Relaxed structures from a DFT study of interstitial H in amorphous In-Mg oxide (In:Mg = 5:1)

They can include metastable forms and reference structures, such as a clean host or a free molecule. Learned potentials proposed many of the starting structures, and made any amorphous part.

A periodic cell (HIn50Mg10O85, charge -1), relaxed in r2SCAN:
146
Lattice="12.3218 0 0 0 12.3218 0 0 0 12.3218" pbc="T T T"
In 3.608 7.343 0.047
In 1.179 0.58 0.08
O 1.257 2.694 0.134
Mg 7.098 3.649 0.078
In 12.06 9.865 0.137
O 3.518 5.133 0.241
O 3.859 10.07 0.239
O 1.62 7.886 0.265
H 9.179 4.83 0.421
O 8.892 7.596 0.823
O 5.538 7.931 0.875
O 5.508 0.546 0.99
O 7.158 10.383 1.129
In 0.067 4.09 1.327
O 0.104 11.507 1.321
In 7.595 0.111 1.358
In 7.151 6.509 1.38
O 7.627 2.384 1.529
O 10.671 2.951 1.452
In 9.078 9.666 1.545
O 12.075 6.194 1.585
In 11.016 0.825 1.748
In 4.125 11.502 1.735
O 11.073 8.815 1.817
O 9.448 11.774 1.985
O 2.428 0.234 2.061
O 3.836 2.777 2.106
O 5.889 4.82 2.118
Mg 10.232 6.788 2.105
O 3.408 7.066 2.243
In 1.307 7.512 2.318
In 3.758 4.967 2.396
In 5.755 2.146 2.575
In 9.097 3.272 2.778
O 1.709 4.214 2.779
O 8.624 5.315 2.824
In 4.953 8.408 2.912
O 0.291 1.345 3.138
Mg 0.971 11.481 3.127
O 1.112 9.396 3.177
O 6.766 0.41 3.326
O 6.728 7.365 3.344
O 4.919 10.453 3.295
In 2.243 2.053 3.393
O 9.883 1.42 3.626
O 8.993 9.784 3.753
In 11.232 9.155 3.912
O 11.322 4.385 3.956
O 10.063 7.301 4.043
In 6.497 5.174 4.061
O 11.499 11.309 4.108
O 1.472 6.917 4.342
In 9.435 11.793 4.302
O 6.164 3.064 4.38
In 0.889 4.932 4.642
O 4.277 4.992 4.615
In 11.431 2.345 4.664
In 6.235 11.355 4.741
In 8.105 8.144 4.806
O 4.057 8.297 4.772
O 3.651 1.528 4.875
O 8.996 3.468 5.013
In 9.728 5.438 4.958
In 1.871 9.016 5.131
O 1.895 11.171 5.06
O 1.096 2.891 5.25
O 7.563 6.036 5.611
O 7.903 0.202 5.7
In 3.33 6.564 5.708
O 6.704 9.495 5.727
In 7.493 2.297 5.806
Mg 4.417 3.155 5.765
O 12.133 9.111 5.813
In 12.282 11.239 6.133
In 2.994 0.127 6.317
Mg 4.705 9.364 6.33
O 4.855 11.448 6.342
O 1.74 5.438 6.513
O 10.184 11.092 6.452
O 11.133 2.013 6.744
O 9.132 8.235 6.663
O 10.781 5.291 6.819
O 2.861 8.539 6.937
O 6.044 3.371 6.976
O 1.023 0.372 7.162
In 0.88 2.476 7.344
O 3.081 2.794 7.45
In 6.434 5.451 7.395
Mg 10.719 9.225 7.444
In 9.085 0.068 7.547
O 4.357 6.088 7.524
Mg 0.22 5.943 7.747
O 8.403 1.996 7.807
In 10.053 3.457 7.761
In 7.511 9.178 7.829
In 9.457 6.61 8.049
O 8.428 4.687 8.113
O 5.336 9.324 8.222
O 7.264 7.167 8.307
O 11.459 7.492 8.283
O 12.269 10.303 8.32
In 2.723 4.805 8.418
O 7.522 11.257 8.486
In 5.409 11.521 8.468
O 0.62 4.155 8.575
O 3.346 12.051 8.618
In 3.751 7.865 8.798
In 6.955 3.032 9.026
O 1.835 6.677 9.069
O 9.39 9.316 9.099
O 5.566 1.375 9.222
In 3.288 1.744 9.323
In 0.692 8.539 9.296
In 0.075 12.117 9.299
O 10.176 0.022 9.415
O 6.009 4.842 9.421
O 1.037 1.618 9.559
O 10.655 3.146 9.8
O 2.583 9.172 9.929
O 3.239 3.713 10.173
O 9.211 6.371 10.199
In 6.861 6.74 10.293
In 8.682 10.905 10.323
Mg 0.315 3.317 10.387
O 4.659 7.018 10.554
O 5.336 11.191 10.606
In 3.133 10.983 10.687
O 8.162 3.016 10.834
O 7.408 8.794 10.795
In 9.666 1.527 10.856
Mg 4.836 4.859 10.991
In 9.613 8.219 11.02
In 9.852 4.604 11.138
O 11.775 8.241 11.093
O 0.992 11.23 11.056
In 5.726 0.894 11.266
O 7.918 0.249 11.445
O 3.253 0.84 11.394
O 11.989 4.827 11.558
O 5.38 2.941 11.779
O 11.316 0.973 11.941
O 6.721 5.513 11.936
Mg 0.247 6.641 11.947
O 9.92 10.143 11.891
In 5.925 9.631 11.984
In 3.32 2.967 12.308

A periodic cell (HIn50Mg10O85, charge -1), relaxed in HSE06:
146
Lattice="12.3218 0 0 0 12.3218 0 0 0 12.3218" pbc="T T T"
In 3.356 2.93 0.003
In 1.168 0.597 0.064
O 1.287 2.695 0.118
In 3.689 7.209 0.09
In 11.955 9.963 0.124
O 3.881 10.12 0.239
O 3.62 5.054 0.297
O 1.729 7.753 0.254
H 9.181 4.633 0.356
O 8.9 7.635 0.783
O 5.56 7.914 0.884
O 5.521 0.556 0.963
O 7.166 10.405 1.104
In 7.6 0.115 1.345
In 0.137 4.13 1.282
O 0.117 11.54 1.319
In 7.216 6.457 1.441
O 7.669 2.39 1.502
O 10.805 2.954 1.552
O 12.096 6.215 1.596
In 9.049 9.677 1.564
In 4.161 11.513 1.747
In 11.033 0.84 1.79
O 11.043 8.871 1.811
O 9.452 11.825 2.012
O 2.452 0.216 2.071
O 3.85 2.748 2.119
Mg 10.242 6.824 2.091
O 5.964 4.753 2.252
O 3.463 6.999 2.281
In 1.372 7.5 2.303
In 5.8 2.163 2.538
In 3.813 4.917 2.461
O 8.811 5.408 2.588
In 9.143 3.354 2.691
O 1.714 4.195 2.782
In 4.993 8.364 2.933
Mg 0.982 11.458 3.129
O 0.323 1.283 3.177
O 1.098 9.363 3.174
O 6.749 0.385 3.294
O 6.776 7.364 3.334
O 4.94 10.418 3.274
In 2.269 2.018 3.406
O 9.854 1.508 3.73
O 8.98 9.812 3.755
In 11.221 9.165 3.9
O 11.284 4.366 4.092
O 10.049 7.327 4.057
O 11.487 11.306 4.105
In 6.526 5.007 4.204
O 1.483 6.901 4.323
In 9.434 11.822 4.294
O 5.963 2.908 4.441
In 11.517 2.32 4.646
In 0.895 4.935 4.638
O 8.521 3.743 4.724
O 4.273 4.968 4.663
In 6.217 11.346 4.727
In 8.091 8.165 4.808
O 4.055 8.273 4.767
O 3.558 1.475 4.953
In 9.716 5.477 4.963
In 1.845 8.972 5.135
O 1.87 11.113 5.088
O 1.138 2.914 5.242
O 7.494 6.112 5.646
O 7.881 0.2 5.674
In 3.344 6.553 5.726
O 6.698 9.503 5.727
In 7.459 2.277 5.75
Mg 4.373 3.104 5.802
O 12.105 9.102 5.802
In 12.262 11.215 6.124
In 2.959 0.055 6.346
Mg 4.7 9.345 6.315
O 4.845 11.423 6.332
O 1.724 5.465 6.512
O 10.176 11.128 6.452
O 11.147 2.13 6.711
O 9.103 8.249 6.686
O 10.728 5.327 6.827
O 2.863 8.513 6.92
O 6.063 3.409 6.964
O 0.966 0.381 7.14
In 0.897 2.499 7.328
In 6.422 5.476 7.44
In 9.04 0.065 7.535
O 3.071 2.847 7.485
Mg 10.698 9.231 7.455
O 4.344 6.093 7.558
O 8.424 2.021 7.702
Mg 0.209 5.971 7.739
In 10.077 3.488 7.809
In 7.484 9.164 7.837
O 8.441 4.693 8.123
In 9.439 6.629 8.068
O 5.322 9.312 8.211
O 11.447 7.507 8.304
O 12.252 10.308 8.318
In 2.702 4.831 8.434
O 7.268 7.166 8.367
O 7.501 11.25 8.473
In 5.381 11.501 8.454
O 0.607 4.175 8.56
O 3.336 12.086 8.583
In 3.728 7.874 8.81
In 6.961 3.016 8.968
O 1.82 6.703 9.073
O 9.368 9.321 9.122
O 5.568 1.369 9.202
In 3.291 1.76 9.321
In 0.672 8.556 9.313
In 0.084 12.131 9.253
O 10.162 0.04 9.392
O 6.047 4.824 9.447
O 1.031 1.631 9.53
O 10.682 3.147 9.816
O 2.563 9.235 9.864
O 3.23 3.718 10.184
O 9.247 6.383 10.216
In 6.846 6.734 10.345
In 8.664 10.914 10.305
Mg 0.35 3.339 10.37
O 4.653 6.986 10.549
O 5.321 11.187 10.583
O 8.162 2.956 10.745
In 3.124 10.987 10.716
In 9.677 1.515 10.849
O 7.379 8.789 10.802
Mg 4.854 4.801 10.983
In 9.59 8.236 11.044
O 0.966 11.269 11.042
In 9.893 4.618 11.1
O 11.784 8.302 11.135
In 5.752 0.873 11.234
O 7.918 0.238 11.435
O 3.236 0.839 11.374
O 12.021 4.856 11.548
O 5.403 2.906 11.766
O 9.874 10.178 11.892
O 11.283 0.988 11.985
O 6.743 5.498 11.985
Mg 0.251 6.681 11.954
In 5.913 9.624 11.999
Mg 7.153 3.611 12.316

A periodic cell (HIn50Mg10O85, charge -1), relaxed in r2SCAN:
146
Lattice="12.3218 0 0 0 12.3218 0 0 0 12.3218" pbc="T T T"
O 1.191 2.8 0.007
Mg 6.861 3.638 0.148
O 3.46 5.156 0.101
In 12.191 9.844 0.099
O 1.558 7.939 0.171
O 3.832 9.977 0.32
O 5.523 7.871 0.836
O 9.129 7.496 1.008
O 5.362 0.329 1.099
O 10.007 4.122 1.059
O 0.201 11.62 1.234
In 12.224 3.991 1.263
O 7.304 10.215 1.264
O 7.318 2.19 1.405
In 7.205 6.614 1.415
In 7.514 12.299 1.445
O 12.1 6.136 1.569
In 9.297 9.56 1.685
In 11.031 0.677 1.887
In 3.841 11.371 1.886
O 3.828 2.837 2.023
O 5.846 4.983 1.989
O 11.476 9.009 2.003
O 9.422 11.687 2.137
Mg 10.164 6.054 2.173
O 3.308 7.074 2.186
In 1.238 7.725 2.215
In 3.751 5.013 2.265
O 2.361 0.356 2.368
O 0.015 2.225 2.548
In 8.669 3.206 2.598
In 5.494 1.878 2.823
O 1.772 4.368 2.776
In 4.858 8.387 2.869
O 8.421 5.203 2.994
O 1.869 9.608 2.985
Mg 1.043 11.395 3.095
In 2.136 2.235 3.305
O 4.925 10.402 3.349
O 6.751 0.308 3.427
O 9.714 1.611 3.386
O 6.687 7.422 3.364
O 11.153 4.496 3.854
O 9.269 9.672 3.893
O 6.75 3.082 4.042
In 6.42 5.207 4.01
O 9.902 7.066 3.995
In 11.253 8.588 4.078
O 11.644 12.117 4.088
O 0.779 7.254 4.201
In 9.514 11.762 4.343
In 0.723 5.12 4.409
O 3.861 1.728 4.628
In 11.222 2.435 4.583
O 4.338 4.92 4.624
O 3.985 8.162 4.729
In 8.106 8.092 4.836
In 6.216 11.267 4.839
O 0.959 2.85 5.083
In 9.575 5.299 5.077
In 2.021 9.143 5.074
O 1.938 11.324 5.078
O 9.248 3.29 5.498
O 7.564 6 5.6
O 8.002 0.156 5.702
O 12.227 9.361 5.674
In 7.498 2.232 5.817
In 3.409 6.47 5.8
O 6.727 9.434 5.782
Mg 4.283 3.219 5.91
In 12.305 11.431 6.034
In 3.105 0.299 6.216
O 1.641 5.49 6.243
Mg 4.869 8.893 6.405
O 10.256 11.1 6.441
O 4.943 11.68 6.437
O 11.13 1.856 6.719
O 9.195 8.207 6.676
O 6.045 3.361 6.87
O 10.765 5.251 6.866
O 2.828 8.534 6.934
In 0.816 2.38 7.145
O 4.944 6.879 7.146
O 1.057 0.31 7.309
O 3.018 2.224 7.292
H 3.988 4.69 7.348
In 6.518 5.481 7.401
Mg 10.77 9.246 7.444
In 9.105 0.013 7.595
Mg 0.21 5.905 7.603
In 9.972 3.356 7.698
O 8.319 1.895 7.914
In 7.572 9.14 7.91
In 9.54 6.578 8.14
O 8.393 4.644 8.17
O 11.546 7.479 8.183
O 5.395 9.366 8.287
O 12.313 10.185 8.309
O 0.629 4.022 8.421
In 2.612 4.694 8.401
O 7.427 7.141 8.437
O 7.561 11.21 8.55
In 5.415 11.5 8.546
In 3.829 7.88 8.795
O 3.322 11.86 8.842
O 1.933 6.595 8.92
In 6.902 2.999 9.07
O 9.438 9.275 9.165
In 0.085 11.996 9.201
O 5.517 1.331 9.313
In 0.737 8.463 9.29
In 3.177 1.556 9.371
O 5.949 4.835 9.404
O 10.195 12.272 9.49
O 10.569 3.084 9.767
O 0.919 1.461 9.868
O 3.103 3.564 10.079
O 2.626 9.003 10.065
Mg 0.206 3.321 10.317
O 9.357 6.315 10.268
In 6.897 6.659 10.374
In 8.713 10.836 10.411
O 4.698 6.92 10.537
O 5.361 11.137 10.72
In 9.553 1.499 10.835
Mg 4.579 4.8 10.784
In 3.129 10.886 10.779
O 8.097 3.03 10.933
O 7.468 8.709 10.948
O 0.948 11.146 11.021
In 9.647 8.161 11.126
O 11.783 8.204 11.058
In 9.738 4.527 11.256
In 5.635 0.852 11.395
O 11.898 4.837 11.447
O 7.891 0.16 11.517
O 3.188 0.803 11.493
O 5.258 2.965 11.659
O 7.363 5.47 12.007
Mg 0.17 6.596 11.98
O 10.006 10.095 12.004
In 0.926 0.73 12.076
In 5.985 9.655 12.11
O 11.081 1.306 12.207
In 3.244 2.939 12.291
In 3.556 7.396 12.293

A periodic cell (HIn50Mg10O85, charge -1), relaxed in HSE06:
146
Lattice="12.3218 0 0 0 12.3218 0 0 0 12.3218" pbc="T T T"
O 1.213 2.8 0.018
Mg 6.914 3.592 0.087
O 3.547 5.078 0.129
O 1.639 7.778 0.132
In 12.071 9.942 0.102
O 3.835 10.058 0.329
O 5.501 7.881 0.842
O 10.013 4.136 1.032
O 9.084 7.507 1.015
O 5.392 0.37 1.072
In 12.232 3.995 1.248
O 7.286 10.25 1.246
O 0.207 11.665 1.238
In 7.519 -0.001 1.448
O 7.354 2.208 1.415
In 7.179 6.602 1.425
O 12.084 6.127 1.562
In 9.246 9.571 1.698
In 11.037 0.697 1.906
In 3.901 11.432 1.88
O 3.841 2.817 2.035
O 11.42 9.03 1.959
O 5.836 5.012 2.065
O 9.415 11.711 2.147
Mg 10.152 6.076 2.17
O 3.329 7.039 2.209
In 1.271 7.705 2.169
In 3.765 4.982 2.308
O 2.393 0.339 2.43
O 0.018 2.249 2.54
In 8.697 3.23 2.592
In 5.528 1.913 2.816
O 1.79 4.364 2.783
In 4.86 8.375 2.88
O 8.436 5.209 2.995
O 1.781 9.567 3.007
Mg 1.057 11.384 3.094
In 2.14 2.232 3.309
O 4.905 10.389 3.345
O 6.696 0.296 3.414
O 9.74 1.645 3.39
O 6.705 7.446 3.365
O 11.164 4.516 3.882
O 9.271 9.681 3.888
O 6.771 3.087 4.044
In 6.44 5.209 4.043
O 9.907 7.088 4.009
In 11.281 8.594 4.024
O 0.758 7.248 4.144
O 11.649 12.095 4.085
In 9.535 11.757 4.348
In 0.736 5.136 4.392
O 3.852 1.74 4.64
In 11.231 2.475 4.587
O 4.361 4.908 4.664
O 3.979 8.13 4.723
In 8.119 8.109 4.84
In 6.191 11.265 4.837
O 0.976 2.849 5.066
In 9.591 5.326 5.089
In 2.007 9.109 5.071
O 1.945 11.289 5.099
O 9.246 3.325 5.5
O 7.573 6.014 5.609
O 8.013 0.17 5.67
O 12.207 9.344 5.659
In 7.522 2.245 5.807
In 3.421 6.448 5.816
O 6.719 9.439 5.772
Mg 4.295 3.207 5.928
In 12.313 11.406 6.021
In 3.108 0.307 6.172
O 1.625 5.524 6.219
Mg 4.876 8.841 6.394
O 10.263 11.124 6.445
O 4.947 11.72 6.437
O 11.161 1.932 6.697
O 9.168 8.217 6.704
O 6.069 3.362 6.864
O 10.757 5.284 6.886
O 2.844 8.506 6.907
In 0.845 2.39 7.12
O 4.94 6.85 7.169
O 1.027 0.313 7.293
O 3.024 2.185 7.294
H 3.951 4.669 7.373
In 6.533 5.477 7.41
Mg 10.761 9.242 7.444
Mg 0.217 5.93 7.6
In 9.071 12.32 7.582
In 9.982 3.373 7.687
O 8.34 1.895 7.894
In 7.555 9.124 7.918
O 8.409 4.647 8.172
In 9.537 6.581 8.171
O 11.53 7.483 8.229
O 5.386 9.354 8.267
O 12.289 10.18 8.323
O 0.658 4.021 8.407
In 2.611 4.726 8.463
O 7.43 7.131 8.461
O 7.545 11.195 8.533
In 5.388 11.48 8.535
In 3.793 7.896 8.791
O 1.907 6.614 8.916
O 3.32 11.861 8.881
In 6.915 2.982 9.043
O 9.405 9.272 9.198
In 0.083 11.999 9.177
O 5.534 1.32 9.298
In 0.697 8.481 9.342
In 3.183 1.55 9.369
O 5.97 4.804 9.394
O 10.18 12.276 9.473
O 10.592 3.08 9.752
O 0.913 1.454 9.865
O 2.592 9.053 10.01
O 3.125 3.547 10.087
Mg 0.226 3.321 10.291
O 9.364 6.311 10.307
In 6.861 6.659 10.379
In 8.694 10.854 10.395
O 4.668 6.884 10.507
O 5.368 11.122 10.705
In 9.574 1.496 10.818
Mg 4.64 4.733 10.797
In 3.107 10.891 10.8
O 8.142 3.038 10.902
O 7.43 8.681 10.97
O 0.902 11.159 11.024
In 9.606 8.167 11.149
O 11.764 8.249 11.126
In 9.796 4.512 11.227
In 5.657 0.821 11.36
O 11.93 4.831 11.43
O 7.898 0.176 11.499
O 3.169 0.802 11.496
O 5.287 2.914 11.656
In 0.902 0.752 12.043
O 7.233 5.472 12.013
Mg 0.148 6.601 11.982
O 9.936 10.113 12.007
In 5.96 9.657 12.116
O 11.066 1.3 12.215
In 3.272 2.9 12.305
In 3.604 7.245 12.315
